Computed values

## cubic GaP, tin-for-phosphorus substitution (Sn(P)), charge 0, spin 1/2, about C1 symmetry, nucleus: Ga with 3 P at 2.33 to 2.34 Å and 1 Sn at 2.66 Å, 2.66 Å from the atom with the most spin
DFT-HSE06 results
remark: the isotropic part lacks core polarization
gallium-69 hyperfine parameter along the principal axis of weakest coupling: 42.5 MHz
middle principal value of A(⁶⁹Ga) by magnitude: 43.6 MHz
largest-magnitude principal value of the ⁶⁹Ga hyperfine tensor: 227 MHz

## monoclinic Ga2O3, tellurium-for-oxygen substitution (Te(O)), charge +1, spin 1/2, on the O site with 3 Ga at a mean 1.91 Å, about Cs symmetry, nucleus: Ga with 3 O at 1.82 to 1.83 Å and 1 Te at 2.51 Å, 2.51 Å from the atom with the most spin
DFT-HSE06 results
remark: this charge is never the stable one; the isotropic part lacks core polarization
gallium-69 hyperfine parameter along the principal axis of weakest coupling: -28.5 MHz
middle principal value of A(⁶⁹Ga) by magnitude: -29.6 MHz
largest-magnitude principal value of the ⁶⁹Ga hyperfine tensor: -31.1 MHz